Calculated properties

At the DFT (r2SCAN) level, Y2Ir2Si2C (space group C2/m, No. 12) shows an elastic constant (C44) of 114 GPa, an elastic constant (C55) of 76.1 GPa, an elastic constant (C66) of 79.5 GPa, an elastic constant (C15) of 8.2 GPa, an elastic constant (C25) of 2.8 GPa and an elastic constant (C35) of -1.5 GPa.